First-principles data

We ran r²SCAN+rVV10 on free-standing α-Al2O3 in the corundum structure (R-3c, (10-10) slab, thickness = 12 cation layers) (Miller indices referred to a 4.8 × 4.8 × 13.0 Å cell, 3 NH3 adsorbed per 62 Å² surface cell on each side) (remark: not checked against measurements) and found that its surface stress along the cell's 4.75 Å edge (positive if tensile) is -0.56 N/m, its surface stress perpendicular to the cell's 4.75 Å edge (positive if tensile) is -0.19 N/m and its magnitude of the shear surface stress along the cell's 4.75 Å edge is 0.57 N/m.